At the PBEsol level, a kink in the step along [1-11] on the (110) surface of NiAl (space group Pm-3m) (unreconstructed, from the vicinal (10 7 -2) surface with kinks 11.6 Å apart and terraces 8.5 Å wide, the sort of kink that has 0.5 more Al atoms than the crystal and its terraces would have) shows a reduction in kink energy due to relaxation of -29 meV and an excess broken bonds per kink over a straight step (bond length ≤ 2.98 Å) of 0.67.